Computed values

compound, space group, case, functional, remark, result
Sm5YN4, "P2/c, no. 13", -, r2SCAN, 4f levels left out, computed band gap 0.00 eV
Li2PtAl, "F-43m, no. 216", -, r2SCAN, -, resistivity at 300 K of a square wire 8 nm wide in r2SCAN 20.1 μΩ cm
V2WO8, P212121, temperature: 150, r²SCAN+U, -, lattice thermal conductivity in its best direction at 150 K by the Boltzmann equation in r2SCAN+U 1.80 W/(m K); mean lattice thermal conductivity with one isotope of each element at 150 K by the Boltzmann equation in r2SCAN+U 1.67 W/(m K); share of the heat-carrying phonons' scattering that is by four-phonon collisions at 150 K by the Boltzmann equation in r2SCAN+U 12.2 %; free path beyond which half of the heat is carried at 150 K by the Boltzmann equation in r2SCAN+U 4.7 nm; lattice thermal conductivity along a at 150 K by the Boltzmann equation in r2SCAN+U 1.80 W/(m K); lattice thermal conductivity along b at 150 K by the Boltzmann equation in r2SCAN+U 1.76 W/(m K)
CuPN2, "R-3m, no. 166", -, r2SCAN, -, shear modulus 148 GPa; Young's modulus 370 GPa
Nb4VO5, "R-3m, no. 166", -, r²SCAN+U, the magnetic order is undecided, largest atomic moment 1.88 μB; magnetisation 0.07 T; size of the spin polarisation at Fermi level 8 %; lead of parallel spins over the best other order -153 meV per magnetic atom
MgCdS2 (112) surface, "P-4m2, no. 115", -, r2SCAN, -, surface energy 0.57 J/m2
CdIn (110) surface, "P4/mmm, no. 123", -, r²SCAN+rVV10, -, work function 4.21 eV
Sr2ZnAs2, "Ibam, no. 72", -, HSE06, -, computed least direct gap 1.49 eV
V2Zn, I4/mmm, -, "a learned potential, on a structure that the potential relaxed and DFT didn't", -, "volume by a learned potential, on a structure that it relaxed and DFT didn't 13.97 Å³ per atom; formation energy by a learned potential, on a structure that it relaxed and DFT didn't 0.044 eV per atom; energy above rivals by a learned potential, on a structure that it relaxed and DFT didn't 91 meV per atom"
Na2Cd3SnO6, Fddd, (113) surface, r2SCAN, -, surface energy 0.82 J/m2
Sr2AuO3, "Immm, no. 71", -, r2SCAN, -, net magnetic moment 0.00 μB/atom
PbAs2Te4 (001) surface, "Pnma, no. 62", -, r²SCAN+rVV10, -, ionization energy 4.73 eV
Fe7Ga5Al19, Pm, "(100) surface, no spin", r2SCAN, may be polar, surface energy 1.56 J/m2
TiNb4O5, "P4/m, no. 83", -, r²SCAN+U, -, volume 12.2 Å³/atom
TiSnO4, "Pbca, no. 61", -, TASK, -, computed excess of the least direct gap over the band gap in TASK 0.00 eV
SrCrF4, I4/mcm, -, r²SCAN+U, -, formation energy -3.50 eV/atom
LiIn2GaAs2Se2, "P-4m2, no. 115", -, an optimally tuned hybrid (PBE-based), -, tuned share of exact exchange at short range 25.7 %; spread of the Wannier function that it's tuned on 3.70 Å²
Sc2Zr8Ir9AuSb10, Cm, -, r²SCAN+rVV10, -, shear modulus 73 GPa; Young's modulus 190 GPa
YInTeSe, "R3m, no. 160", "temperature: 300, bands: hse06, carriers: electrons, doping: 19", r²SCAN's bands fitted to HSE06's (with spin-orbit coupling), -, "band gap of the bands used, in HSE06 with spin-orbit coupling 0.44 eV"
DyYNi3P3O, "P4/nmm, no. 129", -, r2SCAN, -, density 6.95 g/cm³; energy above competing phases 16 meV/atom; states at Fermi level 0.46 per eV per atom
HgMn2S3, "P3m1, no. 156", temperature: 300, r2SCAN, -, share of the heat-carrying phonons' scattering that is by four-phonon collisions at 300 K by the Boltzmann equation in r2SCAN 25.5 %; free path beyond which half of the heat is carried at 300 K by the Boltzmann equation in r2SCAN 8.6 nm
InSi2P, Pmn21, -, r²SCAN+rVV10, -, computed least direct gap 0.83 eV
Mg4Ti2Ta3N9, "C2/m, no. 12", -, r2SCAN, -, shear modulus 170 GPa; Young's modulus 409 GPa
NOF, "P212121, no. 19", -, r²SCAN+rVV10, -, volume 13.4 Å³/atom
Ag2MgSnTe4, "I-4, no. 82", -, r²SCAN+rVV10, -, volume 33.0 Å³/atom
KPrSnTeSe2, "P3m1, no. 156", -, r²SCAN+rVV10, -, volume 32.1 Å³/atom
BNH, "C2/m, no. 12", -, r²SCAN+rVV10, -, computed least direct gap 4.76 eV
La2BiAl3O9, "P-3c1, no. 165", -, BEEF-vdW, -, net magnetic moment 0.00 μB/atom
TiWRu4BeSi, "R3m, no. 160", temperature: 300, "Boltzmann equation in PET-MAD, on a structure that the potential relaxed and DFT didn't", -, share of the lattice thermal conductivity that is tunnelling between modes at 300 K by the Boltzmann equation in a learned potential 1.19 %; share of the heat-carrying phonons' scattering that is by four-phonon collisions at 300 K by the Boltzmann equation in a learned potential 2.7 %; free path beyond which half of the heat is carried at 300 K by the Boltzmann equation in a learned potential 39.8 nm; lattice thermal conductivity along a at 300 K by the Boltzmann equation in a learned potential 12.86 W/(m K); lattice thermal conductivity along b at 300 K by the Boltzmann equation in a learned potential 12.86 W/(m K); lattice thermal conductivity along c at 300 K by the Boltzmann equation in a learned potential 9.84 W/(m K)
wolframite-type GaTaO4, -, -, "MPB, on r²SCAN with the gap of HSE06", -, least pitch of two waveguides at 450 nm 691 nm
Ag2ZnGeTe4, "Pc, no. 7", -, r²SCAN+rVV10, -, lattice thermal conductivity in its best direction at 300 K by the Boltzmann equation in r2SCAN 1.01 W/(m K)
PbSc2Se4, "R-3m, no. 166", -, vdW-DF3-opt2, -, formation energy -1.33 eV/atom